Mo3Al (Pm-3n), Ru on Mo's site, rich limits set by the pure elements or spontaneous vacancies, ignoring other compounds; optB86b-vdW on r2SCAN geometries (remark: not checked against measurements); solution energy of Ru under Mo-rich conditions, relative to bulk Ru: 0.16 eV; solution energy of Ru under Al-rich conditions, relative to bulk Ru: -0.14 eV